First-principles data

According to LC-ωPBE-D3(BJ)/SMD//B3LYP-D4, aqueous-phase Ge–Si bond scission by OH⁻ in the Ge(OSiH3)3-SiH3 model cluster for SiGe under native oxide (1 M etchant, 3 more waters treated explicitly, associative channel) (remark: this method missed its lab check; ωB97M-V's barriers for Ge and SiGe are far above those from measured etch rates) has a Gibbs energy barrier at 25 °C (largest rise from the reactants or any minimum reached first) of 110.0 kJ/mol and a log10 of the Eyring rate per bond in s⁻¹ (25 °C, 1 mol/L of etchant) of -6.5.
According to LC-ωPBE-D3(BJ)/SMD//B3LYP-D4, the reaction GeH(GeH3)2-GeH3 + OH⁻ (Ge-Ge cleavage, aqueous, Ge cluster model) (with 3 extra water molecules treated explicitly, 1 mol L⁻¹ etchant, direct pathway involving no adduct) (remark: this method missed its lab check; ωB97M-V's barriers for Ge and SiGe are far above those from measured etch rates) has a Gibbs energy barrier at 25 °C (largest rise from the reactants or any minimum reached first) of 125.1 kJ/mol and a log10 of the Eyring rate per bond in s⁻¹ (25 °C, 1 mol/L of etchant) of -9.1.